According to HSE06-D3(BJ)//r2SCAN+rVV10, the reaction O-InMe2* + H → O-InMe* + CH4 (ligand's removal by a hydrogen atom; following O-H* + InMe3 → O-InMe2* + CH4; the grafted In is bonded to one O and one OH of the surface) on α-cristobalite SiO$_{2}$(101) slab with 4.9 single Si–OH groups per square nanometer of surface (1.63 nm² cell) has a calculated gap of the thin slab with its surface states (before the step) of 5.89 eV, a highest occupied level of the slab (before the step, relative to vacuum) of -7.14 eV, a lowest unoccupied level of the slab (before the step, relative to vacuum) of -1.25 eV, a calculated gap of the thin slab with its surface states (after the step, with any gaseous product gone) of 2.14 eV, a highest occupied level of the slab (after the step, with any gaseous product gone, relative to vacuum) of -5.40 eV and a lowest unoccupied level of the slab (after the step, with any gaseous product gone, relative to vacuum) of -3.26 eV.